{"formula": "hydroxylated (1-102) surface of α-Al2O3 with OH coverages of 4.1 nm⁻² (terminal) and 4.1 nm⁻² (bridging)", "case": "C atom (bonded to H and 2 C; 2.4 Å above the adsorbate-free surface's top heavy atom; one of 2 alike) of intact adsorbed pyridine, at a coverage of 0.82/nm²", "xc": "r2SCAN on r2SCAN+rVV10 geometries", "ground-state Bader charge of C [e]": -0.02, "Bader atomic charge q(C) in the core-hole final state, hole charge counted [e]": -1.24, "adsorbate's uptake of Bader electrons in response to core ionisation (overstates the charge transfer)": 0.14, "initial-state ΔBE(C 1s) range across like atoms (max − min) [eV]": 0.10}
{"formula": "β-Si3N4(0001) surface with 6.0 NH2 and 6.0 NH groups per nm²", "case": "C atom (in C8H20N3W; bonded to N and 3 C; one of 2 alike) of the adsorbed product of the step N-W(NtBu)2(NMe2)* + NH3 → N-W(NtBu)2(NH2)* + HNMe2 (earlier: W(NtBu)2(NMe2)2 binds at N-H and loses NMe2 as HNMe2), at a coverage of 0.67/nm²", "xc": "r2SCAN on r2SCAN+rVV10 geometries", "remark": "the product may have lower forms", "ground-state Bader charge of C [e]": 0.46, "Bader atomic charge q(C) in the core-hole final state, hole charge counted [e]": -0.66, "adsorbate's uptake of Bader electrons in response to core ionisation (overstates the charge transfer)": 0.13, "initial-state ΔBE(C 1s) range across like atoms (max − min) [eV]": 0.13}
{"formula": "a-SiO2 (4.1 F/nm²)", "case": "C atom (bonded to 2 H, N and C; C-N 1.46 Å, C-C 1.52 Å; one of 7 alike) of intact adsorbed Hf(NEt2)4, at a coverage of 0.69/nm²", "xc": "r2SCAN on r2SCAN+rVV10 geometries", "remark": "one small patch, and a learned potential made the glass; the surface is metastable, as it has a lower form", "ground-state Bader charge of C [e]": 0.42, "Bader atomic charge q(C) in the core-hole final state, hole charge counted [e]": -0.73, "adsorbate's uptake of Bader electrons in response to core ionisation (overstates the charge transfer)": 0.07, "initial-state ΔBE(C 1s) range across like atoms (max − min) [eV]": 0.49}
{"formula": "HfO2(-111) (monoclinic, clean surface)", "case": "C atom (in C9H17N2Zr; bonded to H, 2 C and Zr; one of 5 alike) of the adsorbed product of the step ZrCp(NMe2)3 → Zr(C5H5)(NMe2)2* + NMe2*, at a coverage of 0.76/nm²", "xc": "r2SCAN on r2SCAN+rVV10 geometries", "remark": "the product may have lower forms", "ground-state Bader charge of C [e]": -0.15, "Bader atomic charge q(C) in the core-hole final state, hole charge counted [e]": -1.28, "adsorbate's uptake of Bader electrons in response to core ionisation (overstates the charge transfer)": 0.20, "initial-state ΔBE(C 1s) range across like atoms (max − min) [eV]": 0.24}
{"formula": "H–Ge(100)(2×1) with one Ge–H bond per dimer atom", "case": "C atom (in C6H18N3Ti; bonded to 3 H and N; one of 6 alike) of the adsorbed product of the step Ge-H* + Ti(NMe2)4 → Ge-Ti(NMe2)3* + HNMe2, at a coverage of 0.78/nm²", "xc": "r2SCAN on r2SCAN+rVV10 geometries", "remark": "the product may have lower forms", "ground-state Bader charge of C [e]": 0.42, "Bader atomic charge q(C) in the core-hole final state, hole charge counted [e]": -0.74, "adsorbate's uptake of Bader electrons in response to core ionisation (overstates the charge transfer)": 0.19, "initial-state ΔBE(C 1s) range across like atoms (max − min) [eV]": 0.14}
{"formula": "bare wurtzite ZnO(10-10)", "case": "C atom (in C4H10AlO; bonded to 3 H and C; one of 2 alike) of the adsorbed product of the step AlMe2(OiPr) → AlMe(OiPr)* + Me*, coverage 0.75 per nm²", "xc": "r2SCAN on r2SCAN+rVV10 geometries", "remark": "the product may have lower forms", "ground-state Bader charge of C [e]": -0.01, "Bader atomic charge q(C) in the core-hole final state, hole charge counted [e]": -1.11, "adsorbate's uptake of Bader electrons in response to core ionisation (overstates the charge transfer)": 0.14, "initial-state ΔBE(C 1s) range across like atoms (max − min) [eV]": 0.19}
{"formula": "uncovered (0001) face of cobalt", "case": "C atom (bonded to 3 H and C; one of 3 alike) of intact adsorbed GaEt3, at a coverage of 1.19/nm²", "xc": "r2SCAN on r2SCAN+rVV10 geometries", "remark": "at best metastable, as a reacted form is lower", "ground-state Bader charge of C [e]": 0.05, "Bader atomic charge q(C) in the core-hole final state, hole charge counted [e]": -1.10, "adsorbate's uptake of Bader electrons in response to core ionisation (overstates the charge transfer)": 0.49, "initial-state ΔBE(C 1s) range across like atoms (max − min) [eV]": 0.23}
{"formula": "uncovered (110) face of copper", "case": "C atom (in C2H5Zn; bonded to 2 H, C and Zn) of the adsorbed product of the step ZnEt2 → ZnEt* + Et*, at a coverage of 0.93/nm²", "xc": "r2SCAN on r2SCAN+rVV10 geometries", "remark": "the product may have lower forms", "ground-state Bader charge of C [e]": -0.28, "Bader atomic charge q(C) in the core-hole final state, hole charge counted [e]": -1.12, "adsorbate's uptake of Bader electrons in response to core ionisation (overstates the charge transfer)": 0.65}
{"formula": "4H-SiC", "sg": "P63mc", "case": "Be on Si's site next to F on C's site, 4H polytype, charge +1, on the C site with 4 Si at 1.89 Å and the Si site with 4 C at 1.89 to 1.90 Å", "xc": "r2SCAN", "Bader charge on a single C atom at 2.2 Å from the defect centre [e]": -2.78, "C Bader charge averaged over 2 atoms located 2.4 Å from the center of the defect [e]": -2.77, "Si Bader charge averaged over 2 atoms located 2.6 Å from the center of the defect [e]": 2.77, "Bader charge on a single Si atom at 3.0 Å from the defect centre [e]": 2.67, "C Bader charge averaged over 4 atoms located 3.2 Å from the center of the defect [e]": -2.73, "C Bader charge averaged over 2 atoms located 3.4 Å from the center of the defect [e]": -2.74}
{"formula": "0.25 ML O(hcp)/Ru(0001)-(2×2)", "case": "C atom (bonded to 3 H and C; C-C 1.51 Å) of intact adsorbed Hf(NEtMe)4, at a coverage of 0.57/nm²", "xc": "r2SCAN on r2SCAN+rVV10 geometries", "ground-state Bader charge of C [e]": -0.06, "Bader atomic charge q(C) in the core-hole final state, hole charge counted [e]": -1.12, "adsorbate's uptake of Bader electrons in response to core ionisation (overstates the charge transfer)": 0.46}